{"formula": "bare monoclinic HfO2(-111)", "case": "one impact of a neutral 50 eV Ar atom, incident along the normal, aimed at a point 0.1 Å from the highest Hf atom, on a line that passes 1.69 Å from O at the top and 0.10 Å from Hf 0.9 Å below the top, slab at 0 K, at the moment of the greatest force on the projectile", "xc": "r2SCAN molecular dynamics", "remark": "the pseudopotentials make the closest collision's repulsion too high; one trajectory, not a mean", "force on the projectile [eV/Å]": 148.4, "distance from the projectile to the nearest Hf atom [Å]": 1.37, "depth of the projectile (below the host's highest atom, negative above it) [Å]": -0.42, "kinetic energy of the projectile [eV]": 2.25}